{"formula": "SO2/H(1 ML, fcc)/Ru(0001)", "case": "molecular adsorption, coverage 0.99 nm⁻²", "xc": "rev-vdW-DF2", "remark": "not checked against measurements; a bond of the surface opens", "E_ads (negative for stable adsorption) [eV]": -0.55}
{"formula": "C2H2(ads) on a-Al2O3, OH site density 7.2 /nm²", "case": "molecular adsorption, coverage 0.90 nm⁻²", "xc": "ωB97M-V//r2SCAN+rVV10", "remark": "not checked against measurements; one small patch, and a learned potential made the glass; the surface is metastable, as it has a lower form; at best metastable, as a reacted form is lower in r2SCAN+rVV10", "E_ads (negative for stable adsorption) [eV]": -0.49}
{"formula": "adsorbed NH3 on Mo(110) with preadsorbed O at 8.0 atoms/nm²", "case": "surface cell area 1.12 nm²", "xc": "optB88-vdW//rev-vdW-DF2", "remark": "the same calculation in rev-vdW-DF2 missed its lab check on clean surfaces", "adsorption energy (negative values indicate binding) [eV]": -1.19, "coverage-induced change in adsorption energy from the clean surface (positive if weaker) [eV]": -0.07}
{"formula": "SnCl4(ads) on a-SiO2, OH site density 4.1 /nm²", "case": "molecular adsorption, coverage 0.69 nm⁻²", "xc": "RPBE-D3//r2SCAN+rVV10", "remark": "the same calculation in r2SCAN+rVV10 missed its lab check; one small patch, and a learned potential made the glass; the surface is metastable, as it has a lower form", "E_ads (negative for stable adsorption) [eV]": -0.62}
{"formula": "cyclo[CH(SiI3)CHCHCHCH] adsorbed on Si-terminated NbSi2(10-12)", "xc": "rev-vdW-DF2", "remark": "this method missed its lab check", "adsorption energy (negative values indicate binding) [eV]": -1.59, "formation energy (gas-phase reference states: HI, SiH4, CH4, H2) [eV]": 2.23}
{"formula": "[AlMe2(OiPr)]2 adsorbed on bare Cu(111)", "case": "coverage 0.67 per nm², intact", "xc": "r2SCAN+rVV10", "remark": "this method missed its lab check", "E_ads (negative for stable adsorption) [eV]": -1.18}
{"formula": "SiI2 on Si/Ti-terminated Ti5Si3(0001)", "xc": "RPBE//rev-vdW-DF2", "remark": "the same calculation in rev-vdW-DF2 missed its lab check; the program warned about an electronic state; some starts fell apart, so it may be short-lived", "adsorption energy (negative values indicate binding) [eV]": -2.80, "energy of formation from HI(g), SiH4(g) and H2(g) [eV]": -2.83}
{"formula": "MeSH adsorbed on hydroxylated monoclinic HfO2(-111), with 2.3 terminal OH and 2.3 bridging OH per nm²", "case": "molecular adsorption, coverage 0.76 nm⁻²", "xc": "ωB97M-V//r2SCAN+rVV10", "remark": "not checked against measurements", "E_ads (negative for stable adsorption) [eV]": -1.02}